Calculated properties

Within SCAN, Sc3GaAlN5 (space group I4mm) is found to have a mean atomic volume of 10.5 Å^3/atom.
Within GGA-PBEsol, Na2CdSnS3Se (space group Cm) is found to have a formation energy from the elements of -0.74 eV per atom.
Within optPBE-vdW, MgCd$_2$Zn$_2$O$_5$ (magnesium cadmium zinc oxide) (space group R3m, No. 160) (biaxially strained by +2% in the (10$\bar{1}$0) plane) is found to have an elastic strain energy of 5.274 meV/atom and a direction-averaged in-plane stress σ$_{ip}$ (positive for tension) of 3.063 GPa.
Within GGA-PBEsol, BiNbO4 (space group P2/c) is found to have a formation energy from the elements of -2.18 eV per atom.
Within SevenNet-0 (machine-learned potential), intermetallic HfAuZn$_4$ (space group P6/mmm, No. 191) is found to have a bulk modulus B$_0$ of 121 GPa.
Within GGA-PBEsol, Sr$_3$MgCo$_2$O$_6$ (strontium magnesium cobalt oxide) (space group C2, No. 5) (remark: not the ground state) is found to have a mean atomic volume of 14.7 Å^3/atom.
CaCuO$_2$ (calcium copper oxide) (space group P4/mmm, No. 123) (ε_[100] = +2%, uniaxial) was studied in rev-vdW-DF2, where its DOS near E$_F$ (about ±0.2 eV) equals 0.184 states/eV per atom, its average v$_F$ equals 6.544 10⁵ m/s, its elastic strain energy equals 3.207 meV/atom and its stress along the uniaxial loading direction (positive for tension) equals 4.186 GPa.
AlB$_2$AsPSb (space group Cm, No. 8) was studied in LDA (remark: doubtful: it includes the strain energy of another functional's geometry), where its formation energy from the elements equals 0.04 eV per atom.
Cu$_2$InGaSe$_3$S (space group P1, No. 1) was studied in SevenNet-0 (machine-learned potential), where its bulk modulus B$_0$ equals 55 GPa.
Ca$_4$O$_4$BrCl$_3$ (space group Cm, No. 8) was studied in MACE-MPA-0+D3(BJ) (machine-learned potential), where its formation energy from the elements equals -2.43 eV per atom.
intermetallic Hf$_2$MnRh (space group P4/mmm, No. 123) (+1.6% uniaxial deformation along [110], cell otherwise fixed) was studied in r²SCAN, where its calculated band gap E$_g$ equals 0.00 eV.
Within r²SCAN, Pd4SnBi (space group F-43m) is found to have a formation energy from the elements of -0.07 eV per atom.